{"compound": "hexagonal Mo₂P₃", "space_group": "P6̄m2", "method": "HSE06", "remark": "doubtful: it includes the strain energy of another functional's geometry", "enthalpy of formation [eV atom⁻¹]": -0.63}